Calculated properties

Task: estimate the DFT-HSE06 result for •C(C)_3 defect near the interface of SiO2 on diamond(111) (0.9 Å into the diamond from interface 2) (remark: one site in one model; shallow levels aren't counted).
Answer: stable charge with the Fermi level at the VBM of diamond 1 e and stable charge with the Fermi level at the CBM of diamond -1 e